Calculated properties

Q: What does GGA-PBEsol give for interstitial N in a stack of monoclinic HfO₂(010) between TiN(001) electrodes with 3.7 extra O per nm² (at interface 1, 1.7 Å away from the last atomic plane of the electrode, 9.4×10¹³ cm⁻²) (remark: one site in one model; only its sign was checked against measurements)?
A: The shift of the electron barrier (positive if the effective work function rises) is 0.03 eV.